Calculated properties

According to PBEsol on HSE06 geometries, Ti in an interstitial position (Ti_i) in 4H-SiC (4H polytype, charge 0, spin 1, about Cs symmetry, nucleus: C with 4 Si at 1.83 to 1.98 Å and 1 Ti at 2.13 Å, 2.13 Å from the atom with the most spin) (remark: the ground state is unsure) has an A_iso(¹³C) of -3.29 MHz, a b(¹³C) (where A∥ = a + 2b) of -1.88 MHz and a Voronoi spin population of the atom of 0.126 electrons.